DFT results

Calculations on Al₂GaN₃ (No. 8) (biaxial ε∥ = +3.6%, (001) plane) with PBE yield a hole mass (harmonic mean over directions) of 0.607 m_e, an energy relative to the unstrained cell of 30.42 meV/atom and a mean in-plane stress, positive in tension of 11.75 GPa.
Calculations on a 2D form of tantalum disulfide (-1.5% in-plane biaxial strain) with PET-MAD-S 1.6 (machine-learned potential) yield an energy relative to the unstrained cell of 5.665 meV/atom and a mean in-plane stress, positive in tension of -1.937 N/m.
With r²SCAN, we obtain for PAs (No. 160) a formation energy of 0.09 eV per atom.
With LDA, we obtain for a 2D form of germanium selenide (+1.5% in-plane biaxial strain) (remark: without LO-TO splitting) a highest zone-center phonon frequency of 244 cm⁻¹.